Calculated properties

Compound, Space group, Theory, Result
Ti5NbC5, C2/m, DFT (r2SCAN), average QTAIM atomic volume of Ti 9.8 Å³; average QTAIM atomic volume of Nb 10.5 Å³; average QTAIM atomic volume of C 12.9 Å³
Ag2 Ba1 In2 Sr1, P-3m1, DFT (r2SCAN), average QTAIM atomic volume of Ba 30.9 Å³; average QTAIM atomic volume of Sr 20.3 Å³; average QTAIM atomic volume of Ag 31.8 Å³; average QTAIM atomic volume of In 34.4 Å³
Co2 Fe1 Rh1 Se6, R3, DFT (r2SCAN), average QTAIM atomic volume of Co 10.6 Å³; average QTAIM atomic volume of Fe 10.5 Å³; average QTAIM atomic volume of Rh 15.4 Å³; average QTAIM atomic volume of Se 21.1 Å³
Al1 B8 Nb1 Ti2, P6/mmm, DFT (r2SCAN), average QTAIM atomic volume of Ti 8.4 Å³; average QTAIM atomic volume of Nb 11.3 Å³; average QTAIM atomic volume of Al 4.2 Å³; average QTAIM atomic volume of B 9.0 Å³
Ge1 Nb5 Sn2, I4/mcm, DFT (r2SCAN), average QTAIM atomic volume of Nb 16.8 Å³; average QTAIM atomic volume of Sn 22.5 Å³; average QTAIM atomic volume of Ge 17.9 Å³
Ga1 Mn2 Se8 V2, Imm2, DFT (r2SCAN), average QTAIM atomic volume of Mn 10.9 Å³; average QTAIM atomic volume of Ga 15.2 Å³; average QTAIM atomic volume of V 10.5 Å³; average QTAIM atomic volume of Se 28.5 Å³
Br8 Hg1 Sn4, C2/m, r²SCAN+rVV10, average QTAIM atomic volume of Hg 50.7 Å³; average QTAIM atomic volume of Sn 26.0 Å³; average QTAIM atomic volume of Br 35.5 Å³
Cs5 Ga3 Se7, C2/m, r²SCAN+rVV10, average QTAIM atomic volume of Cs 39.5 Å³; average QTAIM atomic volume of Ga 14.4 Å³; average QTAIM atomic volume of Se 40.8 Å³
Cu3 Te3 Y1, Pnnm, DFT (r2SCAN), average QTAIM atomic volume of Y 15.5 Å³; average QTAIM atomic volume of Cu 16.1 Å³; average QTAIM atomic volume of Te 35.0 Å³
Br10 Co1 Lu6, P-1, r²SCAN+rVV10, average QTAIM atomic volume of Lu 15.5 Å³; average QTAIM atomic volume of Co 28.1 Å³; average QTAIM atomic volume of Br 36.1 Å³
Cs2 O6 Rb3 Re1, C2/m, DFT (r2SCAN), average QTAIM atomic volume of Cs 32.3 Å³; average QTAIM atomic volume of Rb 24.7 Å³; average QTAIM atomic volume of Re 8.9 Å³; average QTAIM atomic volume of O 15.3 Å³
Rb6 S6 U1, R-3, r²SCAN+rVV10, average QTAIM atomic volume of Rb 26.5 Å³; average QTAIM atomic volume of U 17.8 Å³; average QTAIM atomic volume of S 34.7 Å³
P1 Ti2, P-62m, DFT (r2SCAN), average QTAIM atomic volume of Ti 11.3 Å³; average QTAIM atomic volume of P 21.5 Å³
As1 Hf3 P2, P63/mmc, DFT (r2SCAN), average QTAIM atomic volume of Hf 13.5 Å³; average QTAIM atomic volume of As 25.1 Å³; average QTAIM atomic volume of P 22.5 Å³
Mo1 Pd1 Rh6, P4/mmm, DFT (r2SCAN), average QTAIM atomic volume of Mo 12.1 Å³; average QTAIM atomic volume of Rh 14.3 Å³; average QTAIM atomic volume of Pd 14.3 Å³
Ba1 Co1 Nd2 O5, Immm, r²SCAN+U, average QTAIM atomic volume of Ba 24.2 Å³; average QTAIM atomic volume of Nd 16.4 Å³; average QTAIM atomic volume of Co 9.1 Å³; average QTAIM atomic volume of O 13.8 Å³
Ag1 O6 Pt1 Sr2, P21/c, DFT (r2SCAN), average QTAIM atomic volume of Ag 13.9 Å³; average QTAIM atomic volume of Sr 15.8 Å³; average QTAIM atomic volume of Pt 11.5 Å³; average QTAIM atomic volume of O 12.8 Å³
Al3 Hf1 Sc2, Imma, DFT (r2SCAN), average QTAIM atomic volume of Sc 12.6 Å³; average QTAIM atomic volume of Hf 18.8 Å³; average QTAIM atomic volume of Al 23.4 Å³
Hf7ZrO16, P-1, DFT (r2SCAN), average QTAIM atomic volume of Hf 9.8 Å³; average QTAIM atomic volume of Zr 9.9 Å³; average QTAIM atomic volume of O 12.4 Å³
Ce2 Eu1 S8 Si2, Cc, DFT (r2SCAN), average QTAIM atomic volume of Ce 20.9 Å³; average QTAIM atomic volume of Eu 21.1 Å³; average QTAIM atomic volume of Si 5.4 Å³; average QTAIM atomic volume of S 30.5 Å³
Ga1 Mg1 Tm1, P-62m, DFT (r2SCAN), average QTAIM atomic volume of Tm 18.6 Å³; average QTAIM atomic volume of Mg 7.4 Å³; average QTAIM atomic volume of Ga 38.8 Å³
Np1 O8 P2 Rb3, P-3m1, r²SCAN+U, average QTAIM atomic volume of Rb 25.8 Å³; average QTAIM atomic volume of Np 19.1 Å³; average QTAIM atomic volume of P 2.8 Å³; average QTAIM atomic volume of O 17.3 Å³
Al1 Ir2 La2, Cmce, DFT (r2SCAN), average QTAIM atomic volume of La 21.8 Å³; average QTAIM atomic volume of Ir 28.7 Å³; average QTAIM atomic volume of Al 10.7 Å³
Ba1 Sn1 Te2, P21/c, r²SCAN+rVV10, average QTAIM atomic volume of Ba 28.7 Å³; average QTAIM atomic volume of Sn 31.1 Å³; average QTAIM atomic volume of Te 44.7 Å³